orthorhombic (Pca2_1) Hf0.5Zr0.5O2(001) ferroelectric capacitor with W(110) electrodes at zero bias, 8 cation planes thick, ordered alloy, bcc W strained to fit the film, single domain, polarization counted from cubic fluorite, with Si in place of all the outermost cations at its top interface, at the top electrode
functional: TASK on r2SCAN+rVV10 geometries
remark: the same calculation in r2SCAN+rVV10 missed its lab check; an interface reacted; includes any change in the interface's bonding
change in electron barrier height on polarisation reversal (pointing away from the electrode minus towards it): 0.53 eV

wurtzite Al0.67Sc0.33N(0001) capacitor with short-circuited Al(111) electrodes, 8 cation planes thick, ordered alloy with zigzag chains of the rarer cation, fcc Al strained to fit the film, abrupt single-domain model, with 1/3 N added for each outermost cation at its top interface, at the bottom electrode
functional: r2SCAN+rVV10
remark: this method missed its lab check; an electrode reconstructed; includes any change in the interface's bonding
change in electron barrier height on polarisation reversal (pointing away from the electrode minus towards it): -0.29 eV
switching-induced shift of the electron injection barrier, extrapolated to a thick film (P away from minus toward the electrode): -0.29 eV
effective screening length λ: -0.012 angstrom

orthorhombic (Pca2_1) Hf0.5Zr0.5O2(001) ferroelectric capacitor with Mo(110) electrodes at zero bias, 8 cation planes thick, ordered alloy, bcc Mo strained to fit the film, abrupt single-domain model, polarization counted from cubic fluorite, with 1/2 O removed and 1/2 F added for each outermost cation at its top interface, at the top electrode
functional: TASK on r2SCAN+rVV10 geometries
remark: the same calculation in r2SCAN+rVV10 missed its lab check; includes any change in the interface's bonding
change in electron barrier height on polarisation reversal (pointing away from the electrode minus towards it): -0.01 eV

orthorhombic (Pca2_1) Hf0.5Zr0.5O2(111) ferroelectric capacitor with Ru(0001) electrodes at zero bias, 6 cation planes thick, ordered alloy, hcp Ru strained to fit the film, abrupt single-domain model, polarization counted from cubic fluorite, with 1/2 O added and 1/2 H added for each outermost cation at its top interface, at the bottom electrode
functional: LDA on r2SCAN+rVV10 geometries
remark: the same calculation in r2SCAN+rVV10 missed its lab check; includes any change in the interface's bonding
change in electron barrier height on polarisation reversal (pointing away from the electrode minus towards it): -0.08 eV

shorted SrRuO3(001)/BaTiO3(001)/SrRuO3(001) MFM stack (tetragonal P4mm ferroelectric, SrO electrode termination), 17 cation planes thick, ending in TiO2, cubic perovskite SrRuO3 strained to fit the film, abrupt single-domain model, with Zr in place of all the outermost cations at its top interface, at the top electrode
functional: r2SCAN+rVV10
remark: this method missed its lab check; a band edge is near the Fermi level in r2SCAN+rVV10, so carriers may spill into the film; includes any change in the interface's bonding
change in electron barrier height on polarisation reversal (pointing away from the electrode minus towards it): 0.20 eV
switching-induced shift of the electron injection barrier, extrapolated to a thick film (P away from minus toward the electrode): 0.26 eV
effective screening length λ: 0.034 angstrom

slab of hexagonal wurtzite GaN(0001) in contact on both sides with the (0001) surface of short-circuited rhenium electrodes, 8 cation planes thick, hcp Re strained to fit the film, abrupt single-domain model
functional: RPBE on r2SCAN+rVV10 geometries
remark: the same calculation in r2SCAN+rVV10 missed its lab check; a band edge may be pinned at the Fermi level; includes any change in the interface's bonding
change in electron barrier height on polarisation reversal (pointing away from the electrode minus towards it): -0.89 eV